LiCoO2 (Pna21) | r2SCAN | calculated band gap: 0.42 eV